Calculated properties

1. tetragonal ZnBi2O6 in P42/mnm: r²SCAN formation energy per atom -1.1 eV atom⁻¹
2. cubic Pd3S4 in Pm-3n: r²SCAN formation energy per atom -0.1 eV atom⁻¹
3. orthorhombic W2TaCuTe6 in Cmc21: r²SCAN formation energy per atom -0.1 eV atom⁻¹
4. La3Ti2Ge2Si2N11 in Pba2: r²SCAN formation energy per atom -1.3 eV atom⁻¹
5. Li4Ti4Ni5Ge5 in I-4: r²SCAN formation energy per atom -0.6 eV atom⁻¹
6. monoclinic NaK2SbSeS3 in Cm: r²SCAN+rVV10 formation energy per atom -1.0 eV atom⁻¹
7. trigonal Ga2ZnON2 in P3m1: r²SCAN+rVV10 formation energy per atom -1.0 eV atom⁻¹
8. monoclinic CdTlKSe3 in Cc: r²SCAN+rVV10 formation energy per atom -0.8 eV atom⁻¹
9. trigonal AlIn5Cu6O12 in P-31m: r²SCAN+U formation energy per atom -1.6 eV atom⁻¹
10. trigonal MnTl2TeO6 in P-31c: r²SCAN formation energy per atom -1.4 eV atom⁻¹
11. triclinic TlSbS2 in P-1: r²SCAN formation energy per atom -0.4 eV atom⁻¹
12. orthorhombic PdNa2P2 in Cmcm: r²SCAN+rVV10 formation energy per atom -0.5 eV atom⁻¹